Simulation summary

Mg5HgS4Se2 in P3m1, -1.5% biaxial strain in the (11-20) plane / DFT-PBEsol / onset of strong absorption (10 per μm) 3.275 eV / reflectance at 589 nm 17.86 % / refractive index at 589 nm 2.452 / extinction coefficient at 589 nm 0.154 / refractive index at 193 nm 2.230 / extinction coefficient at 193 nm 1.729
NaCdF3 in Pm-3m / DD-r²SCANH / onset of strong absorption (10 per μm) 9.902 eV / reflectance at 589 nm 1.776 % / refractive index at 589 nm 1.308 / extinction coefficient at 589 nm 0.000 / refractive index at 193 nm 1.359 / extinction coefficient at 193 nm 0.000
LaYbH₂O₄ in #6, -2.4% equibiaxial strain in (100), other strain components zero / RS-DDH / onset of strong absorption (10 per μm) 7.195 eV / reflectance at 589 nm 8.632 % / refractive index at 589 nm 1.832 / extinction coefficient at 589 nm 0.000 / refractive index at 193 nm 2.126 / extinction coefficient at 193 nm 0.004
α-PbO2-type SnO2 in Pbcn, -4.5% biaxial strain in the (100) plane, other dimensions held / SCAN / onset of strong absorption (10 per μm) 4.819 eV / reflectance at 589 nm 10.80 % / refractive index at 589 nm 1.979 / extinction coefficient at 589 nm 0.000 / refractive index at 193 nm 2.218 / extinction coefficient at 193 nm 0.354 [expt.: unstrained SnO2 (rutile, P42/mnm): refractive index = 2 (approximate)]
wurtzite GaAs in P63mc / TPSSh / onset of strong absorption (10 per μm) 2.587 eV / reflectance at 589 nm 32.91 % / refractive index at 589 nm 3.680 / extinction coefficient at 589 nm 0.194 / refractive index at 193 nm 1.552 / extinction coefficient at 193 nm 2.954 [expt.: GaAs (F-43m): refractive index = 3.6 (at 1-2 THz)]
Zr2PtS6 in P-31m, +1% biaxial strain in the (0001) plane / M06-2X / onset of strong absorption (10 per μm) 4.638 eV / reflectance at 589 nm 20.12 % / refractive index at 589 nm 2.627 / extinction coefficient at 589 nm 0.000 / refractive index at 193 nm 2.325 / extinction coefficient at 193 nm 1.622
radium oxide in #194 / DFT-PBEsol / onset of strong absorption (10 per μm) 3.349 eV / reflectance at 589 nm 17.33 % / refractive index at 589 nm 2.426 / extinction coefficient at 589 nm 0.003 / refractive index at 193 nm 1.861 / extinction coefficient at 193 nm 1.327
KRbCu₂C₄ in #123 / M08-HX / onset of strong absorption (10 per μm) 5.254 eV / reflectance at 589 nm 7.259 % / refractive index at 589 nm 1.738 / extinction coefficient at 589 nm 0.000 / refractive index at 193 nm 1.888 / extinction coefficient at 193 nm 0.891